{"compound": "NbV3Au2", "space_group": "P-1", "method": "r2SCAN", "remark": "doubtful: the cell and its end members may not have kept one structure", "formation energy referenced to the C2/m phases of V2Au and Nb2Au [meV atom⁻¹]": 14.78}